Formula	Space group	Method	Computed electronic band gap [eV]
Co5GaS8	F-43m	DFT-HSE06	0.74